{"compound": "Si", "space_group": "#227", "system": "Ge interstitial at the Lomer dislocation, Burgers vector 1/2⟨110⟩, line along ⟨110⟩, glide plane (001), core structure: 5/7 ring, one defect per 15.4 Å of line", "method": "HSE06 on r2SCAN geometries", "remark": "not checked against measurements; the crystal between the cell's cores is strongly sheared", "lowest-formation-energy charge state in the dislocation core, E_F at midgap [e]": 0.00, "equilibrium charge state q in the bulk for E_F = E_VBM + E_g/2 [e]": 2, "0/-1 charge-state transition energy at the dislocation core, referenced to the bulk valence band edge [eV]": 0.74, "+2/0 charge-state transition energy in the bulk crystal, away from the dislocation, referenced to the bulk valence band edge [eV]": 0.63}
{"compound": "SiC", "space_group": "P63mc", "system": "N on C's site at the Si core of the basal 90° Shockley partial, 4H polytype, Burgers vector 1/3⟨1-100⟩, line along ⟨11-20⟩, glide plane (0001), core structure: glide set, with the single-period reconstruction, one defect per 12.3 Å of line", "method": "HSE06 on r2SCAN geometries", "remark": "not checked against measurements", "lowest-formation-energy charge state in the dislocation core, E_F at midgap [e]": 1, "equilibrium charge state q in the bulk for E_F = E_VBM + E_g/2 [e]": 1, "+1/0 charge-state transition energy at the dislocation core, referenced to the bulk valence band edge [eV]": 2.10}